DFT results

tetragonal KBaMg3As3 (space group P4/nmm, no. 129); r²SCAN+rVV10; mean atomic volume: 25.8 Å³/atom
tetragonal Na4IrO4 (space group I4/m, no. 87); r²SCAN+rVV10; formation energy per atom: -1.45 eV per atom
black orthorhombic CsPbI3; r2SCAN meta-GGA; calculated density: 5.14 g/cm³; energy above the lowest-energy combination of other phases: -20 meV per atom; cohesive energy of the solid: 2.66 eV per atom
orthorhombic Cs2NaAlSb2 (space group Ibam, no. 72); r2SCAN meta-GGA; formation energy per atom: -0.64 eV per atom
defect chalcopyrite HgGa2S4 (space group I-4); DFT (PBE); net magnetic moment μ: 0.00 μ_B/atom
monoclinic Pb4SiO4Br4 (space group P2_1/c, no. 14); r²SCAN+rVV10; calculated density: 6.80 g/cm³; energy above the lowest-energy combination of other phases: -9 meV per atom; cohesive energy of the solid: 4.30 eV per atom
orthorhombic Nb3Ni5Sb5 (space group Imm2, no. 44); DFT (PBE); calculated density: 7.52 g/cm³; energy above the lowest-energy combination of other phases: 37 meV per atom; cohesive energy of the solid: 4.75 eV per atom; density of states at the Fermi level: 0.21 per eV per atom
monoclinic Pd3Pb2S2 (space group C2/c, no. 15); r2SCAN meta-GGA; calculated density: 9.08 g/cm³; cohesive energy of the solid: 3.89 eV per atom; density of states at the Fermi level: 0.313 per eV per atom; vs observed: Pd3Pb2S2 (laflammeite, monoclinic): density 9.41 g/cm³ (natural mineral, calculated from X-ray cell)
rhombohedral LiLuS2 (space group R-3m, no. 166); r2SCAN meta-GGA; mean atomic volume: 19.4 Å³/atom
tetragonal Fe3Ni (space group P4/mmm, no. 123); r2SCAN meta-GGA; site magnetic moment (max.): 2.90 Bohr magnetons; net magnetization: 2.27 T; magnitude of the spin polarisation P at the Fermi energy: 57 %; lowest energy among non-FM spin configurations, referenced to FM: 69 meV per magnetic atom
Sr3MoO6 (space group P-31c); r2SCAN meta-GGA; calculated density: 4.63 g/cm³; energy above the lowest-energy combination of other phases: 36 meV per atom; cohesive energy of the solid: 5.64 eV per atom
LiMn2F6 (space group Pc); r²SCAN+U; formation energy per atom: -2.94 eV per atom
LiHCO3 (space group Cc); HSE06 hybrid DFT; net magnetic moment μ: 0.00 μ_B/atom
ZrMn2FePt4 (space group P4/mmm); r2SCAN meta-GGA; net magnetic moment μ: 0.39 μ_B/atom
body-centered tetragonal Pa; r2SCAN meta-GGA; net magnetic moment μ: 0.00 μ_B/atom
orthorhombic Pb2Cu5O8 (space group Imm2, no. 44); r2SCAN meta-GGA; mean atomic volume: 13.7 Å³/atom